DFT results

Ag2Nb8O21 (C2/m) | DFT (r2SCAN) | formation energy -2.7 eV/atom
Li2CoOF2 (P4/nmm) | PBE+U | formation energy -2.5 eV/atom
defect chalcopyrite cadmium gallium telluride | DFT-PBEsol | formation energy -0.3 eV/atom
Zn2PCl (P-6m2) | DFT (r2SCAN) | formation energy -0.4 eV/atom
BaPb3Al2Nb2O12 (I4mm) | PW91 (remark: doubtful: it includes the strain energy of another functional's geometry) | formation energy -2.4 eV/atom
Ti2NbVSi4 (Pmm2) | revPBE (remark: doubtful: it includes the strain energy of another functional's geometry) | formation energy -0.4 eV/atom
yttrium orthoniobate (YNbO4) (P-4m2) | DFT-PBE | formation energy -2.9 eV/atom
P2TeO8 (C2/m) | DFT (LDA) (remark: doubtful: it includes the strain energy of another functional's geometry) | formation energy -1.8 eV/atom